Simulation summary

With DFT-LDA, we obtain for Ag3Hg2In3Te4Se4 (P2) (remark: doubtful: it includes the strain energy of another functional's geometry) a mixing energy relative to Ag3Hg2In3Te8 and Ag3Hg2In3Se8 in the P-4 structure of 12.61 meV per atom.

Calculations on Ag3Hg2In3Te6Se2 (P1) with rMS-RPBEl (remark: doubtful: it includes the strain energy of another functional's geometry) yield a mixing energy relative to Ag3Hg2In3Te8 and Ag3Hg2In3Se8 in the P-4 structure of 7.996 meV per atom.

Calculations on Ag3Hg2In3Te2Se6 (P1) with r2SCAN meta-GGA yield a mixing energy relative to Ag3Hg2In3Te8 and Ag3Hg2In3Se8 in the P-4 structure of 8.022 meV per atom.